DFT results

[WC] Mg3GaC (Pm-3m) (remark: without LO-TO splitting): maximum zone-center phonon frequency (no LO-TO splitting) = 568 cm⁻¹
[HSE06 hybrid DFT] Cd₃In₃P₃Se₂S (Cm), at 1.5 GPa (remark: without LO-TO splitting): maximum zone-center phonon frequency (no LO-TO splitting) = 356 cm⁻¹
[DFT (PBEsol)] BaPdO₃ (P6₃mc) (remark: without LO-TO splitting): maximum zone-center phonon frequency (no LO-TO splitting) = 600 cm⁻¹
[PET-OMat-S (machine-learned potential)] IrPt₂Cu (Pmmm) (remark: without LO-TO splitting): maximum zone-center phonon frequency (no LO-TO splitting) = 197 cm⁻¹
[DFT (PBEsol)] Mg₂Hg₃SeTe₄ (R3m) (remark: without LO-TO splitting): maximum zone-center phonon frequency (no LO-TO splitting) = 260 cm⁻¹
[r2SCAN meta-GGA] V₂AlC MAX phase (P6₃/mmc), -1% uniaxial strain along [11-20] (remark: without LO-TO splitting): maximum zone-center phonon frequency (no LO-TO splitting) = 711 cm⁻¹
[r2SCAN meta-GGA] Mg₂Pd₂Al (Immm), +1% uniaxial strain along [001] (remark: without LO-TO splitting): maximum zone-center phonon frequency (no LO-TO splitting) = 373 cm⁻¹
[PET-OMat-S (machine-learned potential)] Pd₃PtAg₂S₆ (P3̄m1), at 4 GPa (remark: without LO-TO splitting): maximum zone-center phonon frequency (no LO-TO splitting) = 347 cm⁻¹